DFT-PBEsol predicts that randomly placed interstitial O atoms in ZrSi2 (Cmcm) (5.9 per 100 lattice sites) has a minimum O–O nearest-neighbor distance of 3.07 Å, a d_min(O–Zr) of 2.08 Å, a d_min(O–Si) of 1.65 Å, a minimum Zr–Zr nearest-neighbor distance of 3.50 Å, a d_min(Zr–Si) of 2.60 Å and a minimum Si–Si nearest-neighbor distance of 2.32 Å.
DFT-PBEsol predicts that Ni45Al30O25 in the amorphous state (quenched melt, initial moments set parallel) (remark: its elements have begun to separate, so it may depend on the cell's size; a learned potential made the glass) has a shortest O–O nearest-neighbor distance of 2.37 Å, a minimum O–Al nearest-neighbour separation of 1.70 Å, a minimum O–Ni nearest-neighbour separation of 1.85 Å, a shortest Al–Al nearest-neighbor distance of 2.62 Å, a minimum Al–Ni nearest-neighbour separation of 2.18 Å and a shortest Ni–Ni nearest-neighbor distance of 2.21 Å.